Simulation summary

| Crystal | Symmetry | System | Theory | Remark | ⁷³Ge Fermi contact hyperfine interaction [MHz] | Anisotropic ⁷³Ge hyperfine coupling constant b (A∥ = a + 2b) [MHz] |
|---|---|---|---|---|---|---|
| Ge | - | Cu on a lattice site (CuGe), at the measured lattice, charge -1, spin 1, about C3v symmetry, nucleus: Ge with 4 Ge at 2.45 to 2.46 Å, 8.0 Å from the atom with the most spin, mean of 6 alike | r²SCAN on HSE06 geometries | the ground state is unsure; probably depends on the cell's size; sensitive to the k-mesh; the isotropic part lacks core polarization | -1.02 | -0.55 |
| zinc-blende SiGe | - | substitutional Y on the Si site (YSi), an ordered alloy, charge 0, spin 1/2, about Cs symmetry, nucleus: Ge with 3 Si at 2.37 to 2.39 Å and 1 Y at 2.82 Å, part of the defect and with the most spin | PBEsol on HSE06 geometries | sensitive to the k-mesh; rough, as it's sensitive to the k-mesh; the isotropic part lacks core polarization | -46.1 | -7.95 |
| rutile GeO2 | P42/mnm, #136 | Al–Al complex (AlGe–AlGe), charge 0, spin 1, about Cs symmetry, nucleus: Ge with 6 O at 1.83 to 1.97 Å, 1.97 Å from the atom with the most spin | HSE06 | the isotropic part lacks core polarization | 4.18 | 0.15 |